formula & space group & case & theory & remark & E$_{bind}$ (> 0 attractive, < 0 repulsive) [eV] \\
\hline
Cu & Fm-3m & Mo-B pair (Mo on Cu's site and interstitial B), 108-site supercell, 2.01 Å apart, sharing 4 host neighbours, B beside 5 Cu & PBEsol on rescaled r2SCAN geometries & not checked against measurements; the lone B has another site of nearly the same energy & 0.604 \\